Calculated properties

compound; symmetry; theory; cell volume per atom [Å³/atom]
Al1 Nb6 Sn1; Pm3̄, cubic; DFT (PBEsol); 17.6
Al3 As1 In1 Sb3; R3m, rhombohedral; DFT (r2SCAN); 29.0